DFT results

methylated amorphous SiO2 with 2.8 Si-CH3/nm² and 1.4 OH/nm² (model of SiOCH), HfCl4 adsorbed on a full inhibitor layer of (dimethylamino)trimethylsilane (bound by SiMe3(NMe2) + H* → SiC3H9* + C2H7N; 0.7 per nm²), at a gas pressure of 10 Pa, in a 1.45 nm² simulation cell by transition-state theory on rev-vdW-DF2//r²SCAN+rVV10 (remark: not checked against measurements; one patch of a glass that a learned potential made; the slab may have a lower form; with estimated vibrations) → log10 of the equilibrium site occupancy (fraction of sites) by the intact molecule at 250 °C, neglecting reactions -9.5